1. reduced-density amorphous InGaZnO4 (ρ = 4.75 g cm⁻³), O atom (bonded to 1 In and 2 Ga at 1.83 to 2.12 Å), melt-quench model no. 1, without defects: r2SCAN with semicore states (remark: such values missed their lab check; a learned potential made the glass) nuclear quadrupole coupling constant C_Q of ¹⁷O 6.24 MHz